M-type yttrium tantalate, iron substitutional on tantalum, 1 in 4 by PBEsol+SOC => net spin moment of the cell 2.998 μB, largest spin moment on one atom 2.140 μB, largest orbital moment on one atom, in size 0.007 μB